amorphous oxide with a metal composition of In:Ga:Zn = 1:4:1, In atom (bonded to 5 O and 1 H; to 5 O without the defect; 1.90 Å from the defect) at an O vacancy holding one H (charge -1; as H on metal; the missing O was bonded to 1 In, 1 Ga and 1 Zn; nearest metals Ga at 1.5 Å, In at 1.8 Å, Zn at 2.3 Å, In at 3.4 Å and Ga at 3.6 Å) by r2SCAN (remark: not checked against measurements; a learned potential made the glass; metals trap two of the electrons, and in HSE06 such forms are almost never as stable as charge +1; without the cell's charged background, about 0.2 eV higher per unit of positive charge; with the core hole its sign may differ) -> ΔEB(In 1s, initial state) with respect to the pristine-film In average 0.07 eV, ΔEB(In 1s, initial state) with respect to the same site in the defect-free cell -0.10 eV
nitrided Si(001)/SiO2 stack, Si atom (bonded to 2 O at 1.62 to 1.66 Å and 2 Si at 2.34 Å; bonded to the added O; 1.3 Å into the Si from the interface) at a regular Si-Si bond with added O (charge 0; 1.1 Å into the Si from the interface) in a stack by r2SCAN ΔSCF on HSE06 geometries (remark: atoms' shifts narrowly missed their lab check; one small model of the interface; the frozen core made Si's shifts 12% too large in test molecules) -> Si 2p binding energy shift with respect to the same atom without the defect 0.69 eV
Sn(C2H9N2)(OH)(H2O)3²⁺ (aq), roughly square pyramidal, singlet, ligand bound by 1 amine N, protonated at amine N; ligand, in any protonation state: ethylenediamine by B3LYP-D4/C-PCM with no outer waters -> Sn–N(amine) bond length 2.408 angstrom, length of the Sn–O(H) bond 2.101 angstrom, shortest Sn–Ow bond distance 2.548 angstrom, longest Sn–O(H2O) bond 2.855 angstrom
nitrogen substituting for oxygen in amorphous indium zinc oxide with In:Zn = 5:1, at an O site originally bonded to In at 2.05 Å, In at 2.09 Å, In at 2.09 Å, Fermi level at the conduction band minimum, against ½N2 and ½O2 by DD-PBE0 (remark: a learned potential made the glass; not checked against measurements, and a related check on crystals missed; one site in one model; may include the glass's own relaxation; includes a lasting rearrangement of the glass) -> charged-state formation energy (q = +1) 4.83 eV, charged-state formation energy (q = -1) 3.62 eV
AlP (F-43m), in shear on (111) along [1-10], other stresses relaxed by r2SCAN -> lowest Christoffel eigenvalue ρv² over all propagation directions at 31.5% shear strain 4.7 GPa
monoclinic HfO2, scandium–tin complex (ScHf–SnHf), charge 0, spin 1/2, about C1 symmetry, nucleus: Hf with 7 O at 2.03 to 2.21 Å, 2.14 Å from the atom with the most spin by HSE06 (remark: the isotropic part lacks core polarization) -> ¹⁷⁷Hf A-tensor eigenvalue of smallest magnitude -17.5 MHz, ¹⁷⁷Hf principal hyperfine coupling constant (middle by magnitude) -18.5 MHz, hafnium-177 hyperfine interaction tensor eigenvalue farthest from zero -20.4 MHz
Si, bismuth–platinum complex (BiSi–PtSi), charge 0, spin 1/2, about Cs symmetry, nucleus: Si with 4 Si at 2.35 to 2.36 Å, 5.6 Å from the atom with the most spin by DD-PBE0 on HSE06 geometries (remark: the ground state is unsure) -> spin-up minus spin-down electron count in the atom's Voronoi cell 0.031 electrons
amorphous Ga-Zn oxide (Ga:Zn = 1:1), O atom (bonded to 2 Ga and 1 Zn; 3.56 Å from the defect) at an O vacancy (charge +2; the missing O was bonded to 4 Zn; nearest metals Zn at 2.3 Å, Zn at 2.5 Å, Zn at 2.7 Å, Zn at 2.7 Å and Ga at 3.3 Å) by r2SCAN (remark: such values missed their lab check; a learned potential made the glass) -> electric quadrupole coupling constant C_Q of the O-17 nucleus 5.58 MHz, EFG asymmetry parameter η 0.20
H_i near the HfO2/GaAs(001) interface with Ga termination, 0.1 Å into the GaAs from interface 2, the lower cation-terminated (001) face of GaAs against HfO2, bonded to 1 O at charge +1, bonded to 1 Ga + 1 Hf at charge -1, Fermi level at the VBM of GaAs, against H2 molecules by HISS (remark: one site in one model; not checked against measurements) -> ΔHf (q = +1) -0.44 eV, ΔHf (q = -1) 2.02 eV
amorphous InGaZnO4 slab bearing 6.9 OH per square nanometer of surface, band of the symmetric Mo-O stretch of O bonded to Mo (one mode per cell) at the reacting site after the step O-H* + MoO2Cl2 → O-MoO2Cl* + HCl, 1.2 nm² cell by rev-vdW-DF2 (remark: such values missed their lab check in r2SCAN+rVV10; one small patch, and a learned potential made the glass; the product may have lower forms) -> ω_harm 961 cm⁻¹
near-interface O vacancy with 2 N substituted for 2 O beside it, for amorphous Al2O3 on amorphous InGaZnO4, 6.4 Å into the amorphous InGaZnO4 from interface 1 by r2SCAN (remark: one site in one model; shallow levels aren't counted; a nearby site is lower; a lower state of another sort isn't counted; includes a wider rearrangement of the stack; a more oxidized form may be more stable) -> q(EF = E_VBM), a-InGaZnO4 6 e
amorphous phase of Si2N2O, reaction Si-O + CH3OH → Si-OCH3 + H-O of one molecule with one Si-O bond, mean over 3 typical bonds by r2SCAN+rVV10 (remark: this method missed its lab check on reaction energies; a learned potential made the glass; at some sites the attacked bond doesn't fully break) -> energy of reaction from the separated gas molecule and glass, negative when energetically favored 2.22 eV
the reaction Ti(N(CH3)2)2Cl2* + SiH3* → Ti(N(CH3)2)2Cl* + SiH3Cl* on Si/Ti-terminated Ti5Si3(0001) by r2SCAN+rVV10//rev-vdW-DF2 (remark: the same calculation in rev-vdW-DF2 missed its lab check; run without spin, with rev-vdW-DF2's change with spin added; the program warned about an electronic state; the barrier may be too low, as DFT didn't follow the whole path; the barrier may be far too high, as the path may not begin at the reactant's lowest pose) -> activation barrier from reactants adsorbed at infinite separation 1.05 eV
second transition state for hydrolysis of the Ga–P bond in the GaP cluster model Ga(OH)2(H2O)-PH2 in water, 1 further explicit water, in pure water, hydrolysis; at this point: Ga-P breaks by B3LYP-D4/C-PCM -> interatomic distance r(Ga-P) for the bond to the departing group 3.293 angstrom, magnitude of the imaginary wavenumber 103 cm⁻¹
unsupported 6-cation-layer HfO2 (-111) slab cleaved from the monoclinic P21/c phase, with 2 H2O taken up on each face, doped with 1 Al for Hf and 1 interstitial H per 44 Å² cell, dopants in the outermost cation layer by r2SCAN+rVV10 (remark: this method missed its lab check) -> E_seg (referenced to the film center, negative if favorable) -0.853 eV per Al
H interstitial near the HfO2–Si(001) interface, 0.2 Å into the Si from interface 1, the upper (001) face of Si against HfO2, bonded to 1 O at charge +1, bonded to 2 Hf at charge -1 by HSE06 (remark: one site in one model; its depth differs with its charge) -> net spin magnetic moment in charge state -1 0.00 μB, shortest interatomic distance from the H atom to a bonded neighbour, Hf, charge state -1 2.018 angstrom, q_IAO(H), charge state -1 -0.33 e